Calculated properties

Y3RhO [Cmcm] / DFT (r2SCAN) / bulk modulus under hydrostatic loading 95.8 GPa
SrTiAsF [P4/nmm] / DFT (r2SCAN) / bulk modulus under hydrostatic loading 66.3 GPa
Ca4Bi2S [I4/mmm] / r2SCAN+rVV10 / bulk modulus under hydrostatic loading 41.2 GPa
BiBO3 (bismuth orthoborate) [P2/c] / DFT (r2SCAN) / bulk modulus under hydrostatic loading 73.9 GPa
C22H27Cl2NPb [C2] / r2SCAN+rVV10 / bulk modulus under hydrostatic loading 12.9 GPa
CaAl4Se7 [Pmn21] / r2SCAN+rVV10 / bulk modulus under hydrostatic loading 23.0 GPa
Sr5Ag2 [C2/c] / DFT (r2SCAN) / bulk modulus under hydrostatic loading 17.8 GPa
Rb5AgO2S [P4/mmm] / r2SCAN+rVV10 / bulk modulus under hydrostatic loading 25.6 GPa